r2SCAN gives SrOsRuO6 (space group P312) (remark: doubtful) a mean distance from Os to its 6 nearest neighbours of 1.909 Å.